Calculated properties

overall reaction RuCl4 (g) → Ru (s) + 2 Cl2 (g) / RPBE//rev-vdW-DF2 (remark: this method missed its lab check, putting depositions too far uphill) / reaction energy (electronic) 1.89 eV / reaction Gibbs energy at 200 °C with all gaseous species at partial pressures of 1 bar 1.38 eV / reaction Gibbs energy at 300 °C with all gaseous species at partial pressures of 1 bar 1.28 eV / reaction Gibbs energy at 400 °C with all gaseous species at partial pressures of 1 bar 1.18 eV
reaction Rh(C2H4)2(acac)(g) → Rh(s) + 7/2 C2H4(g) + 2 CO(g) + 1/2 H2(g), acac: acetylacetonate / RPBE//rev-vdW-DF2 (remark: this method missed its lab check, putting depositions too far uphill) / reaction energy (electronic) 2.65 eV / reaction Gibbs energy at 200 °C with all gaseous species at partial pressures of 1 bar -1.50 eV / reaction Gibbs energy at 300 °C with all gaseous species at partial pressures of 1 bar -2.27 eV / reaction Gibbs energy at 400 °C with all gaseous species at partial pressures of 1 bar -3.03 eV
the reaction MoO2Br2(g) + 2/3 NH3(g) → Mo(s) + 1/3 N2(g) + O2(g) + 2 HBr(g) / RPBE//rev-vdW-DF2 (remark: this method missed its lab check, putting depositions too far uphill) / reaction energy (electronic) 6.14 eV / reaction Gibbs energy at 200 °C with all gaseous species at partial pressures of 1 bar 4.88 eV / reaction Gibbs energy at 300 °C with all gaseous species at partial pressures of 1 bar 4.67 eV / reaction Gibbs energy at 400 °C with all gaseous species at partial pressures of 1 bar 4.46 eV
the reaction Ir(Me-amd)(CO)2(g) → Ir(s) + 1/2 CH3CHNCH3(g) + 1/2 CH3NCCH2(g) + CH2NH(g) + 2 CO(g), Me-amd: N,N'-dimethylacetamidinate / optB88-vdW//rev-vdW-DF2 (remark: this method missed its lab check, putting depositions too far uphill) / reaction energy (electronic) 3.09 eV / reaction Gibbs energy at 200 °C with all gaseous species at partial pressures of 1 bar 0.71 eV / reaction Gibbs energy at 300 °C with all gaseous species at partial pressures of 1 bar 0.27 eV / reaction Gibbs energy at 400 °C with all gaseous species at partial pressures of 1 bar -0.16 eV